First-principles data

At the scalar-relativistic Hartree-Fock level, a free pair of neutral beryllium and tantalum atoms (pair energy minus the sum of the isolated-atom energies, lowest state found) (remark: not checked against measurements) shows a two-body interaction energy at 0.45 Å separation of 644.6 eV, a two-body interaction energy at 0.5 Å separation of 471.1 eV and a two-body interaction energy at 0.6 Å separation of 267.5 eV.
According to scalar-relativistic r2SCAN, a free pair of neutral boron and lead atoms (pair energy minus the sum of the isolated-atom energies, lowest state found) (remark: not checked against measurements) has a two-body interaction energy at 0.2 Å separation of 6523.5 eV, a two-body interaction energy at 0.25 Å separation of 4059.8 eV, a two-body interaction energy at 0.3 Å separation of 2679.2 eV, a two-body interaction energy at 0.35 Å separation of 1824.6 eV, a two-body interaction energy at 0.4 Å separation of 1282.9 eV and a two-body interaction energy at 0.45 Å separation of 930.9 eV.
According to scalar-relativistic PBE0, a free pair of neutral iron and copper atoms (pair energy minus the sum of the isolated-atom energies, lowest state found) (remark: not checked against measurements) has a two-body interaction energy at 0.6 Å separation of 615.1 eV, a two-body interaction energy at 0.7 Å separation of 346.4 eV, a two-body interaction energy at 0.8 Å separation of 206.5 eV, a two-body interaction energy at 0.9 Å separation of 126.2 eV, a two-body interaction energy at 1 Å separation of 77.20 eV and a two-body interaction energy at 1.1 Å separation of 47.51 eV.
According to scalar-relativistic Hartree-Fock, a free pair of neutral niobium and rhenium atoms (pair energy minus the sum of the isolated-atom energies, lowest state found) (remark: not checked against measurements; lacks spin-orbit coupling, which matters here) has a two-body interaction energy at 1.8 Å separation of 4.436 eV and a two-body interaction energy at 2 Å separation of 1.866 eV.
At the scalar-relativistic PBE0 level, an isolated pair of neutral Be and Hf atoms (lowest electronic state found, relative to the separate atoms) (remark: not checked against measurements; lacks spin-orbit coupling, which matters here) shows a two-body interaction energy at 2.2 Å separation of -0.610 eV.
At the scalar-relativistic PBE0 level, a free pair of neutral iron and tellurium atoms (pair energy minus the sum of the isolated-atom energies, lowest state found) (remark: not checked against measurements) shows a two-body interaction energy at 0.3 Å separation of 8458.0 eV, a two-body interaction energy at 0.35 Å separation of 5714.9 eV, a two-body interaction energy at 0.4 Å separation of 3997.9 eV, a two-body interaction energy at 0.45 Å separation of 2885.7 eV, a two-body interaction energy at 0.5 Å separation of 2079.4 eV and a two-body interaction energy at 0.6 Å separation of 1111.1 eV.
At the scalar-relativistic PBE0 level, a free pair of neutral niobium and xenon atoms (pair energy minus the sum of the isolated-atom energies, lowest state found) (remark: not checked against measurements) shows a two-body interaction energy at 0.35 Å separation of 8515.5 eV, a two-body interaction energy at 0.4 Å separation of 5854.1 eV, a two-body interaction energy at 0.45 Å separation of 4212.6 eV, a two-body interaction energy at 0.5 Å separation of 3137.0 eV, a two-body interaction energy at 0.6 Å separation of 1809.1 eV and a two-body interaction energy at 0.7 Å separation of 1054.7 eV.
According to scalar-relativistic ωB97M-V, a free pair of neutral krypton and silver atoms (pair energy minus the sum of the isolated-atom energies, lowest state found) (remark: not checked against measurements) has a two-body interaction energy at 0.7 Å separation of 838.4 eV, a two-body interaction energy at 0.8 Å separation of 516.5 eV, a two-body interaction energy at 0.9 Å separation of 316.5 eV, a two-body interaction energy at 1 Å separation of 195.9 eV, a two-body interaction energy at 1.1 Å separation of 124.0 eV and a two-body interaction energy at 1.2 Å separation of 80.34 eV.
According to scalar-relativistic ωB97M-V, an isolated pair of neutral Li and Lu atoms (lowest electronic state found, relative to the separate atoms) (remark: not checked against measurements) has a two-body interaction energy at 0.9 Å separation of 49.88 eV, a two-body interaction energy at 1 Å separation of 32.80 eV, a two-body interaction energy at 1.1 Å separation of 21.73 eV, a two-body interaction energy at 1.2 Å separation of 14.56 eV, a two-body interaction energy at 1.3 Å separation of 9.921 eV and a two-body interaction energy at 1.4 Å separation of 6.900 eV.
According to scalar-relativistic PBE0, a free pair of neutral sodium and tin atoms (pair energy minus the sum of the isolated-atom energies, lowest state found) (remark: not checked against measurements) has a two-body interaction energy at 0.25 Å separation of 6104.5 eV, a two-body interaction energy at 0.3 Å separation of 4032.2 eV, a two-body interaction energy at 0.35 Å separation of 2813.5 eV, a two-body interaction energy at 0.4 Å separation of 2011.3 eV, a two-body interaction energy at 0.45 Å separation of 1450.9 eV and a two-body interaction energy at 0.5 Å separation of 1064.1 eV.
At the scalar-relativistic ωB97M-V level, a free pair of neutral helium and tantalum atoms (pair energy minus the sum of the isolated-atom energies, lowest state found) (remark: not checked against measurements) shows a two-body interaction energy at 0.35 Å separation of 664.9 eV, a two-body interaction energy at 0.4 Å separation of 470.2 eV, a two-body interaction energy at 0.45 Å separation of 339.4 eV and a two-body interaction energy at 0.5 Å separation of 249.1 eV.
According to scalar-relativistic Hartree-Fock, an isolated pair of neutral Cs and Pt atoms (lowest electronic state found, relative to the separate atoms) (remark: not checked against measurements) has a two-body interaction energy at 0.9 Å separation of 560.5 eV, a two-body interaction energy at 1 Å separation of 354.7 eV and a two-body interaction energy at 1.1 Å separation of 224.7 eV.